We ran r2SCAN on HSE06 geometries on Ta on Hf's site next to Zr on Hf's site in monoclinic HfO2 (P21/c) (charge 0, spin 1/2, about C1 symmetry, nucleus: Hf with 7 O at 2.04 to 2.25 Å, 3.42 Å from the atom with the most spin) (remark: hardly checked against measurements for such a metal; the isotropic part lacks core polarization) and found that its ¹⁷⁷Hf Fermi contact hyperfine interaction is 23.2 MHz and its dipolar ¹⁷⁷Hf hyperfine coupling constant T (A∥ = a_iso + 2T) is -0.42 MHz.